## gaseous Mo(EtCp)⁻, septet, anion of: (ethylcyclopentadienyl)molybdenum
PBE0-D3(BJ)//ωB97X-D3(BJ) results
remark: the singlet is spin-contaminated, so the true gap may differ much
electronic energy of the singlet relative to the septet: 0.72 eV